crystal	case	method	remark	result
clean Cu(111)	reaction Ru(PhEt)(Et-chd) → Ru(Et-chd)* + PhEt* (Ru(PhEt)(Et-chd) = (1-ethyl-1,4-cyclohexadiene)(ethylbenzene)ruthenium) at a full inhibitor layer of aniline (bound by aniline → C6H6N* + ½ H2; 5.4 per nm²), 1.48 nm² supercell	r2SCAN+rVV10	not checked against measurements; a higher saddle may lie on the way; a surface atom is drawn up, over an unknown barrier; from a constrained structure, not a true saddle	ΔETS (vs. separated reactants) 2.21 eV; reaction barrier from the adsorbed state 2.90 eV; ΔETS = ETS(with inhibitor) − ETS(without inhibitor), best site on each surface 2.66 eV
clean Ru(0001)	reaction NiCp2 → C10H9Ni* + H* (by C-H scission; NiCp2 = bis(cyclopentadienyl)nickel) at a full inhibitor layer of aniline (bound by aniline → C6H6N* + ½ H2; 1.9 per nm²), 1.57 nm² supercell	r2SCAN+rVV10	not checked against measurements; the top may be a constrained point on the way into the layer	ΔETS (vs. separated reactants) -0.62 eV; ΔETS = ETS(with inhibitor) − ETS(without inhibitor), best site on each surface 3.12 eV
clean Co(0001)	reaction Ru(acac)2(CO)2 → Ru(acac)(CO)2* + acac* (Ru(acac)2(CO)2 = bis(acetylacetonato)dicarbonylruthenium), 1.47 nm² supercell	r2SCAN+rVV10	this method missed its lab check on barriers; a higher saddle may lie on the way	ΔETS (vs. separated reactants) -1.30 eV
OH-terminated a-MoO3 (4.1 OH/nm²) as a model for molybdenum native oxide	reaction Ru(tmm)(CO)3 → Ru(tmm)(CO)2* + CO (Ru(tmm)(CO)3 = tricarbonyl(trimethylenemethane)ruthenium) at a full inhibitor layer of ethanol (bound by EtOH + OH* → C2H5O* + H2O; 3.4 per nm²), 1.46 nm² supercell	rev-vdW-DF2//r2SCAN+rVV10	not checked against measurements; from a constrained structure, not a true saddle; one patch of a glass that a learned potential made	ΔETS (vs. separated reactants) 1.22 eV; reaction barrier from the adsorbed state 1.79 eV; ΔETS = ETS(with inhibitor) − ETS(without inhibitor), best site on each surface 0.36 eV
clean TiN(100) surface	reaction AlHMe2 → C2H6Al* + H* (by C-H scission, on the surface's metal atoms; AlHMe2 = hydridodimethylaluminium) at a full inhibitor layer of butanethiol (bound by BuSH → C4H9S* + ½ H2; 5.6 per nm²), less one molecule per cell,, 1.78 nm² supercell	r2SCAN+rVV10	not checked against measurements; from a constrained structure, not a true saddle; the inhibitors move aside, over an unknown barrier; the reference layer relaxed to a lower form	ΔETS (vs. separated reactants) 0.17 eV; reaction barrier from the adsorbed state 1.34 eV; ΔETS = ETS(with inhibitor) − ETS(without inhibitor), best site on each surface 0.91 eV
clean W(110)	reaction Hf(NMe2)4 → Hf(NMe2)3* + NMe2* (Hf(NMe2)4 = tetrakis(dimethylamido)hafnium) at a full inhibitor layer of (dimethylamino)dimethyl(octyl)silane (bound by SiMe2(nOct)(NMe2) → SiC11H26N* + CH3*; 1.3 per nm²), 1.48 nm² supercell	optB88-vdW//r2SCAN+rVV10	not checked against measurements; an unconfirmed saddle; the inhibitors move aside, over an unknown barrier	ΔETS (vs. separated reactants) 1.01 eV; ΔETS = ETS(with inhibitor) − ETS(without inhibitor), best site on each surface 3.98 eV
amorphous SiO2 with 4.1 OH per nm²	reaction O-[C3H9Si]* + Y(MeCp)3 → O-Y(MeCp)2* + [C3H9Si]MeCp (Y(MeCp)3 = tris(methylcyclopentadienyl)yttrium) at a full inhibitor layer of (dimethylamino)trimethylsilane (bound by SiMe3(NMe2) + H* → SiC3H9* + C2H7N; 2.8 per nm²), 1.45 nm² cell	optB88-vdW//r2SCAN+rVV10	not checked against measurements; a higher saddle may lie on the way; one patch of a glass that a learned potential made; the slab has a lower form	ΔETS (vs. separated reactants) 2.55 eV; reaction barrier from the adsorbed state 3.59 eV
amorphous WO3 with 4.1 OH/nm² (model of the native oxide on W)	reaction O-H* + HfCl4 → O-HfCl3* + HCl at a full inhibitor layer of 3-hexyne (bound by hexyne + H* → C6H11*; 2.7 per nm²), 1.46 nm² supercell	HSE06-D3(BJ)//r2SCAN+rVV10	not checked against measurements; from a constrained structure, not a true saddle; one patch of a glass that a learned potential made; the products lie above the transition state	ΔETS (vs. separated reactants) 0.65 eV; ΔETS = ETS(with inhibitor) − ETS(without inhibitor), best site on each surface 1.51 eV
a-Si3N4 with 4.3 NH2/nm² and 4.3 NH/nm²	reaction N-H* + HfCl4 → N-HfCl3* + HCl at a full inhibitor layer of phenol (bound by phenol → C6H5O* + H*; 1.7 per nm²), 1.16 nm² supercell	r2SCAN+rVV10	not checked against measurements; its edge-sharing tetrahedra may be unusually reactive; one patch of a glass that a learned potential made; the slab has a lower form	ΔETS (vs. separated reactants) -1.31 eV; reaction barrier from the adsorbed state 0.65 eV; ΔETS = ETS(with inhibitor) − ETS(without inhibitor), best site on each surface -0.03 eV; final-state energy with products adsorbed, relative to reactants at infinite separation -2.01 eV; reaction energy from the separated reactants to the separated products -0.93 eV
Si(100)-(2×1), with one NH2 and one H on each dimer, and every NH2 on the same side of the row	reaction [C4H9S]* + MoCl5 → Cl* + [C4H9S]MoCl4 at a full inhibitor layer of butanethiol (bound by BuSH + NH2* → C4H9S* + NH3; 3.4 per nm²), less one molecule per cell,, 1.18 nm² cell	optB88-vdW//r2SCAN+rVV10	not checked against measurements; an unconfirmed saddle	ΔETS (vs. separated reactants) -0.41 eV; reaction barrier from the adsorbed state 0.98 eV
amorphous InGaZnO4 with 6.9 OH per 100 Å² of surface	reaction [C6H5N]H* + Ru(EtCp)2 → [C6H5N]Ru(EtCp)* + EtCpH (Ru(EtCp)2 = bis(ethylcyclopentadienyl)ruthenium) at a full inhibitor layer of aniline (bound by aniline + OH* → C6H6N* + H2O; 4.3 per nm²), 1.16 nm² supercell	HSE06-D3(BJ)//r2SCAN+rVV10	not checked against measurements; from a constrained structure, not a true saddle; its electronic state is in doubt; one patch of a glass that a learned potential made; the slab has a lower form	ΔETS (vs. separated reactants) 6.29 eV; reaction barrier from the adsorbed state 7.10 eV
amorphous HfO2 with 6.7 OH per 100 Å² of surface	reaction Si(nPr)Cl3 → Si(nPr)Cl2* + Cl* (Si(nPr)Cl3 = trichloro(propyl)silane), 1.19 nm² supercell	optB88-vdW//r2SCAN+rVV10	r2SCAN+rVV10 missed its lab check on barriers; a lower path may exist; one patch of a glass that a learned potential made; other bonds change too	ΔETS (vs. separated reactants) -0.52 eV